1. AlNbO4 (I-4m2): MS2 (remark: doubtful: it includes the strain energy of another functional's geometry) ΔHf -2.81 eV per atom
2. ordered Sn₀.₂₅Si₀.₂₅Ge₀.₅ (Pmm2, #25), 3 GPa: DFT-PBEsol volume 23.8 Å3/atom
3. ordered ZnS₀.₂₅Te₀.₇₅ (P3m1, #156): DFT-PBEsol electron effective mass m* 0.12 m_e
4. beryllium telluride (BeTe) (P4₂/mnm, #136): DFT-r2SCAN volume 23.8 Å3/atom
5. barium aluminum oxide (BaAl₂O₄) (C2, #5), under uniaxial strain of -3.6% in the [001] direction: DFT-PBEsol (remark: doubtful) shortest Ba–neighbor distance in the first coordination shell 2.655 Å
6. BeZnSe₂ (Pmn2₁, #31): DFT-PBEsol (remark: without LO-TO splitting) maximum zone-center phonon frequency (no LO-TO splitting) 539 1/cm
7. HfPdAgAl (F4̄3m, #216): DFT-PBEsol electronic density of states near the Fermi level (within about 0.2 eV) 0.393 states/eV per atom, Fermi-surface average of vF 5.264 10⁵ m/s, G_Hill 27.31 GPa, modulus of elasticity (Hill average) 77.34 GPa, C11 165.4 GPa, C12 147.2 GPa
8. CuGa₃As₂Te₂ (P4̄m2, #115): DFT-HSE06 volume 25.2 Å3/atom
9. ZrNbAs (I4/mmm, #139), (001)-plane biaxial strain: +1.6%: DFT-r2SCAN electronic density of states near the Fermi level (within about 0.2 eV) 0.492 states/eV per atom, E_strain 8.777 meV atom⁻¹, avg. in-plane stress (+ = tension) 4.584 GPa
10. Lu₂Mn₃NiSn₄ (C222, #21): DFT-HSE06 magnetic moment 1.26 μ_B/atom
11. Fe2CoPtNi2 (P4mm), -2.4% biaxial strain in the (110) plane: DFT-r2SCAN electronic density of states near the Fermi level (within about 0.2 eV) 0.827 states/eV per atom, electron spin polarization in an energy window around EF -65.13 %, maximum local spin moment 3.067 μ_B, E_strain 7.048 meV atom⁻¹, avg. in-plane stress (+ = tension) -4.094 GPa
12. ordered Ta₀.₅Nb₁.₅Sn (Amm2, #38): DFT-PBEsol volume 18.7 Å3/atom
13. CdZn5S3Se3 (P3m1): DFT-HSE06 calculated min. direct gap 2.309 eV
14. ScInSe₂ (R3m, #160): HISS calculated Eg 0.72 eV
15. WCo₂Cu (I4/mmm, #139): HISS Fermi-surface average of vF 5.935 10⁵ m/s
16. dipotassium diselenide (KSe) (P6₃/mmc, #194): optPBE-vdW lowest q = 0 optical phonon frequency ν_opt (minus sign if imaginary) 43.78 1/cm
17. Mg2HfTiO6 (R3), -1.5% uniaxial strain along [0001]: DFT-r2SCAN a-axis length 5.184 Å, c-axis lattice parameter 13.75 Å, theoretical density 5.776 g/cc, ⟨dNN⟩ 1.964 Å, shortest Hf–neighbor distance in the first coordination shell 1.998 Å, maximum distance from Hf to its first-shell neighbors 2.184 Å
18. Li₂Sr₂PBi (P6̄m2, #187): DFT-r2SCAN volume 25.8 Å3/atom
19. NiPt₂Zn (P4/mmm, #123), keeping the NiCu₂Zn lattice: DFT-PBEsol ⟨dNN⟩ 2.505 Å, mean distance d_avg of the 12 nearest atoms from the Pt site 2.529 Å
20. WPd4 (I4/mmm): DFT-PBEsol (remark: without LO-TO splitting) maximum zone-center phonon frequency (no LO-TO splitting) 213 1/cm
21. IrAgCu₂ (P4/mmm, #123), 10 GPa: DFT-HSE06 (remark: without LO-TO splitting) maximum zone-center phonon frequency (no LO-TO splitting) 247 1/cm
22. InAl₂P₂Sb (P3m1, #156), (0001)-plane biaxial strain: +3.6%: DFT-r2SCAN strain perpendicular to the (0001) plane -1.703 %
23. Ni2BiPTe2 (Pm): optB88-vdW electronic density of states near the Fermi level (within about 0.4 eV) 0.483 states/eV per atom
24. Rb₂ThSnS₄ (P2/m, #10): PET-MAD-S 1.6 (machine-learned potential) volume 29.7 Å3/atom